A Cl atom (in AlCl2; bonded to Al) of reacted AlCl3 (split into AlCl2 (on Ru) and Cl (on Al and Ru)) on pristine RuAl (110) facet (areal coverage of 1.00 per square nanometer) was studied in PBEsol ΔSCF on r2SCAN+rVV10 geometries (remark: its lab check passed, but had no case like this; other products may be lower), where its core-level Cl 2p3/2 binding energy (from the Fermi level, calibrated to one measured line) equals 198.46 eV.
Within HSE06 on r2SCAN+rVV10 geometries, cubic rocksalt (B1) GaN with 8.33% scandium substitution on the cation sublattice (no applied stress, one SQS realization with cell contents Ga$_{44}$Sc$_4$N$_{48}$) (remark: this method missed its lab check) is found to have a calculated band gap (counting any defect levels) of 2.04 eV.
Within ωB97M-V//ωB97X-D3(BJ), the gas-phase dissociative electron attachment e⁻ + HfCl2Br → HfCl2 + Br⁻ (remark: not checked against measurements) is found to have a thermochemical threshold energy at 0 K of 1.04 eV.
*SiH$_2$Br → *SiH$_2$ + *Br over Mo(321) was studied in harmonic transition-state theory on rev-vdW-DF2 (remark: this method missed its lab check on barriers), where its log10 of the forward rate constant in s⁻¹ (200 °C) equals 11.1, its log10 of the forward rate constant in s⁻¹ (300 °C) equals 11.3, its log10 of the forward rate constant in s⁻¹ (400 °C) equals 11.5 and its log10 of the backward rate constant in s⁻¹ (300 °C, per site at unit coverages) equals -0.7.
Within PBE0-D3(BJ), the gas-phase reaction Zr(nBu)Cl3 → ZrCl3 + nBu is found to have a Zr-C distance to the leaving ligand in the reactant of 2.159 Å, a total Wiberg-Mayer bond order to the leaving ligand of 0.90, a relaxed force constant of the bond that breaks of 217 N/m, a Bader charge on the leaving ligand in the reactant of -0.40 e and an electronic dissociation energy to unrelaxed fragments of 332 kJ/mol.
Within transition-state theory on optB88-vdW//r2SCAN+rVV10, the reaction MoOCl3* + H2 → MoHCl3(OH)* on AlN(0001) with its topmost Al atoms 75% NH$_2$-capped and 25% NH$_3$-capped, following MoOCl$_4$ chemisorption via N-H* + MoOCl$_4$ → N-MoOCl$_3$* + HCl (supercell area 1.00 nm², p$_{gas}$ = 10 Pa) (remark: not checked against measurements; the polar slab has an unscreened field; the precursor's own reaction is doubtful; the product can fall back, so it assumes a further step that takes 1 s; the reference surface relaxed to a lower form; with estimated vibrations) is found to have a log10 of the net rate per site in s⁻¹, ignoring competing reactions (150 °C) of -21.3, a log10 of the net rate per site in s⁻¹, ignoring competing reactions (250 °C) of -19.0, a log10 of the net rate per site in s⁻¹, ignoring competing reactions (350 °C) of -17.8 and a log10 of the net rate per site in s⁻¹, ignoring competing reactions (450 °C) of -17.0.
A copper interstitial in alpha-quartz SiO$_2$ (P3$_2$21, trigonal) (q = 0, S = 1/2, approximately C2 symmetry) was studied in r2SCAN on HSE06 geometries (remark: this charge is never the stable one), where its net spin on all the Cu atoms equals 0.35 electrons, its net spin on all the O atoms equals 0.46 electrons and its net spin on all the Si atoms equals 0.19 electrons.
Vacancy-mediated oxygen diffusion on the carbon sublattice in 4H-SiC (path: the lowest for long-range travel within one plane, charge +2) was studied in DFT (r2SCAN) (remark: a rival form or path lies close; not checked against measurements), where its migration barrier at a hydrostatic volume change of -1.5% equals 4.188 eV, its migration barrier at a hydrostatic volume change of +1.5% equals 4.096 eV, its migration barrier at -2% biaxial strain in the (001) plane equals 3.553 eV, its migration barrier at -1% strain under uniaxial stress along [100] in the most favourable orientation equals 4.044 eV and its migration barrier at +1% strain under uniaxial stress along [100] in the most favourable orientation equals 4.213 eV.
Within DFT (PBEsol), interstitial C at the coincidence interface of Al3Sc(111) with Ti-terminated TiN(111) (one solute atom per 0.87 nm², matched at 1:4 surface cells, rotated by 0°, TiN strained by -3.4% and -3.4%) (remark: not checked against measurements; an idealized interface, with no sites tried inside the TiN) is found to have a segregation energy from an interstitial site in bulk Al3Sc (negative if bound) (most stable site) of -0.71 eV.
polar orthorhombic (Pca21) ZrO2 with N on 3.12% of the anion sites and compensating vacancies on 1.56% of the O sites ((001) film at 0% biaxial strain, Zr32O61N2 cell, single domain, axis 1 the long one and 3 along the polarization as counted from fluorite) was studied in r2SCAN+rVV10 (remark: not checked against measurements), where its piezoelectric constant d33,f of a clamped film (along its normal) equals -3.26 pm/V.
a c-ZrO$_2$ (111) slab in vacuum (Fm-3m, 5 cation layers) (after adsorption of 2 H$_2$O per 45 Å² on each of the two surfaces) was studied in one-shot HSE06 on r2SCAN+rVV10 orbitals and geometries (remark: not checked against measurements; the film left that phase as it relaxed, and what it became depends on the search; sensitive to the arrangement of H; the k-mesh can miss a band edge), where its ionisation energy (face with the higher vacuum level) equals 7.58 eV, its ionisation energy (face with the lower vacuum level) equals 7.32 eV, its electron affinity (face with the higher vacuum level) equals 1.74 eV, its electron affinity (face with the lower vacuum level) equals 1.48 eV and its calculated band gap (counting any surface states) equals 5.84 eV.
Within PBE0-D3(BJ)//ωB97X-D3(BJ), the electron-induced ion-pair dissociation of gaseous Ir(SiH$_3$)(CO)$_3$ into SiH$_3$⁺ and Ir(CO)$_3$⁻ (remark: not checked against measurements) is found to have a thermochemical threshold energy at 0 K of 8.72 eV.
Within ωB97M-V//ωB97X-D3(BJ), gaseous LiH (name: lithium hydride) (remark: not checked against measurements; more diffuse functions might bind the anion more) is found to have an anion vertical detachment energy of 0.13 eV.
the gas-phase electron-impact dissociative ionization e + SnF$_2$Br$_2$ → SnFBr$_2$⁺ + F + 2e was studied in PBE0-D3(BJ)//ωB97X-D3(BJ) (remark: not checked against measurements), where its thermochemical threshold energy at 0 K equals 13.08 eV.
Within hybrid DFT (HSE06), a Si dangling bond (backed by two O and one Si) with P in place of the Si near the interface of SiO2 on Si(110) (1.4 Å into the amorphous SiO2 from interface 1) (remark: one site in one model; one charge is only metastable; this method missed its lab check) is found to have a transition level above valence band of Si (+1/0) of -0.35 eV.
the reaction RuO(tmm)* → RuO* + tmm* on Ru(10-15) (tmm: trimethylenemethane) was studied in harmonic transition-state theory on rev-vdW-DF2 (remark: this method missed its lab check on barriers), where its log10 of the forward rate constant in s⁻¹ (200 °C) equals 6.5, its log10 of the forward rate constant in s⁻¹ (300 °C) equals 7.6, its log10 of the forward rate constant in s⁻¹ (400 °C) equals 8.5 and its log10 of the backward rate constant in s⁻¹ (300 °C, per site at unit coverages) equals 7.3.
Within r2SCAN+rVV10, single W atom on freestanding 1H-WS$_2$ monolayer with one S vacancy in the top S layer (in its adsorbed configuration, reached from the upper face) (remark: this method missed its lab check) is found to have a height above the sheet's mid-plane of 1.91 Å.
the gas-phase dissociative ionization e⁻ + SiH(OMe)2 → SiH(OMe)⁺ + OCH3 + 2 e⁻ was studied in ωB97M-V//ωB97X-D3(BJ) (remark: not checked against measurements), where its thermochemical threshold energy at 0 K equals 11.57 eV.
the Σ13 (31-40)[0001] symmetric tilt grain boundary in hcp Re was studied in DFT (r2SCAN), where its shortest Re-Re distance equals 2.45 Å.
An O atom (bonded to 2 In and 1 Ga; 2.83 Å from the defect) at an O vacancy holding two H (charge 0; as two H on metals; the missing O was bonded to 1 In, 1 Ga and 1 Zn; nearest metals Ga at 1.8 Å, Zn at 2.2 Å, In at 2.3 Å, Zn at 2.8 Å and Ga at 3.6 Å) in InGaZnO$_4$ in the amorphous phase was studied in DFT (r2SCAN) (remark: not checked against measurements; a learned potential made the glass; includes a lasting rearrangement of the glass; with the core hole its sign may differ), where its initial-state O 1s binding-energy shift (relative to its element's mean in the defect-free film) equals 0.41 eV and its initial-state O 1s binding-energy shift (relative to the same atom without the defect) equals -0.02 eV.
Within HSE06-D3(BJ)//r2SCAN+rVV10, the etch step *YF3 + HCl(g) → *YF3-Cl + H (on 1 O) (HCl splitting its H-Cl bond) on fluorinated (111) surface of cubic bixbyite Y$_2$O$_3$, 9.3 F atoms/nm² (1.94 nm² surface cell) (remark: not checked against measurements; the surface has many forms, and lower ones may exist) is found to have a reaction energy (from the separated reactants to the product) of -1.61 eV.
the gas-phase bond fission of IrO$_2$F yielding IrOF + O was studied in CCSD(T)//ωB97X-D3(BJ) (remark: not checked against measurements; some of this molecule's thresholds have a large triples correction), where its bond dissociation energy at 0 K equals 4.28 eV.
the reaction AlH(acac)* → Al(acac)* + H* on Al/Co-terminated CoAl(110) (acac: acetylacetonate) was studied in RPBE//rev-vdW-DF2, where its activation barrier from the adsorbed reactant equals 0.05 eV.
Within hybrid DFT (HSE06), yttrium on a lattice site in α-Ge (using elemental reference phases for the atomic chemical potentials) (remark: an unsure finite-size correction; not converged with the cell's size; a hybrid suits this metal reservoir poorly; not checked against measurements) is found to have a formation energy with Fermi level at valence band top (charge 0) of 1.62 eV.
the gas-phase dissociative ionization e⁻ + C6F12O → i-C3F7 + CF3CF2CO⁺ + 2 e⁻ (parent molecule: perfluoro(2-methyl-3-pentanone)) was studied in ωB97M-V//ωB97X-D3(BJ), where its thermochemical threshold energy at 0 K equals 11.76 eV.
gaseous RuMeCl (name: chloro(methyl)ruthenium) was studied in B2GP-PLYP-D3(BJ)//ωB97X-D3(BJ) (remark: not checked against measurements; a ground state's spin is unsure; spin-contaminated), where its vertical ionization energy equals 9.25 eV.
A surface Si atom (bonded to H and 2 Si, and to Cl of the adsorbate; level with the adsorbate-free surface's top heavy atom) beside reacted SnCl4 (split into Cl3Sn (on Si) and Cl (on Si)) on 2×1-reconstructed Si(100) slab with both atoms of every dimer singly H-terminated (areal coverage of 0.85 per square nanometer) was studied in r2SCAN ΔSCF on r2SCAN+rVV10 geometries (remark: its lab check passed, but had no case like this; other products may be lower), where its core-level Si 2p3/2 binding energy (from the vacuum level of the adsorbate-free surface, calibrated to one measured line) equals 104.96 eV, its core-level Si 2p3/2 binding-energy shift (relative to the substrate's own line) equals 1.11 eV, its initial-state part of the Si 2p3/2 shift (relative to the substrate's own line) equals 0.65 eV and its final-state (screening) part of the Si 2p3/2 shift (relative to the substrate's own line) equals 0.46 eV.
Within PBE0-D3(BJ), gaseous ScCl3(py) (py: pyridine) is found to have a dipole moment of 8.59 D, a HOMO energy of -8.37 eV, a calculated HOMO-LUMO gap of 5.71 eV, a zero-point energy of 249.3 kJ/mol, a standard entropy at 298 K of 470 J/(mol K) and a harmonic wavenumber of the strongest infrared band of 450 cm-1.
Within HSE06 on r2SCAN geometries, a Ga atom (with a share of the trapped electrons; neighbours O at 1.85, 1.86 and 1.90 Å; nearest metal Ga at 2.34 Å; 5.69 Å from the defect) at interstitial H (charge -1; as a hydroxyl; nearest metals Ga at 2.5 Å, In at 2.7 Å, In at 3.0 Å, In at 3.0 Å and In at 3.3 Å) in a-In–Ga–Zn–O with cation ratio In:Ga:Zn = 3:1:1 (remark: such values missed their lab check; a learned potential made the glass; it may ionize in a larger cell; metals trap two of the electrons, and in HSE06 such forms are almost never as stable as charge +1; includes a lasting rearrangement of the glass; the sign means little, as η is near 1) is found to have a quadrupole coupling C_Q of ⁷¹Ga of -11.5 MHz and a field-gradient asymmetry η of 0.93.
Within DFT (PBEsol), the band of the bend of OH bonded to two Al (the lower in wavenumber of 2 such; one mode per cell) at the reacting site before the step O-H* + SiH3(NSi2H6) → O-SiH3* + disilazane on hydroxylated α-Al$_2$O$_3$(0001) (15.3 bridging OH/nm²) (cell area 1.4 nm²) (remark: not checked against measurements; less sure, as it couples to atoms that were held; rough, from few k-points) is found to have an infrared intensity (per cell, summed over both in-plane directions) of 440 km/mol.
Within ωB97M-V//ωB97X-D3(BJ), gaseous Co(NMe2) (name: (dimethylamido)cobalt) (remark: a ground state's spin is unsure; spin-contaminated) is found to have a ground-state spin multiplicity of 3.
the reaction SiH2I2* → SiHI2* + H* on Si-terminated CoSi2(111) precovered with 4.0 (Cp) per nm² (1.49 nm² cell) was studied in rev-vdW-DF2 (remark: not checked against measurements; the layer rearranges into a higher form than its reference, and a lower one may exist), where its reaction energy (each species adsorbed separately) equals 0.31 eV.